First-principles data

Calculations on the recoil ejection of CuO from the surface of surface obtained by adding 6.1 O atoms per nm² to bare Cu(111) (CuO kicked as a unit along the outward surface normal, shared ligands included, bound by 9 Cu-Cu and 2 O-Cu bonds, Cu 1.13 Å below the topmost atom, 0.66 nm² supercell, T = 0 K, one 7.654 eV recoil trajectory) with r²SCAN molecular dynamics yield a greatest atomic displacement in the substrate at the instant the recoiling CuO escapes of 0.43 angstrom.

Calculations on the recoil ejection of MoCl from the surface of surface obtained by adding 2.5 Cl atoms per nm² to bare Mo(100) (MoCl kicked as a unit along the outward surface normal, shared ligands included, bound by 9 Mo-Mo and 1 Cl-Mo bonds, Mo 2.12 Å below the topmost atom, 0.79 nm² supercell, T = 0 K, one 8.093 eV recoil trajectory) with r²SCAN molecular dynamics yield a greatest atomic displacement in the substrate at the instant the recoiling MoCl escapes of 0.28 angstrom.